Calculations on orthorhombic ferrous oxide (FeO) in Immm, #71 (start: HSE06) with spin-polarised G0W0@HSE06 yield an energy of the lowest unoccupied d state relative to the CBM (G0W0 on HSE06) of 1.14 eV.
Calculations on tetragonal Pt<sub>2</sub>SrGe<sub>2</sub> in I4/mmm, #139 with r²SCAN yield a formation enthalpy of -0.82 eV atom⁻¹.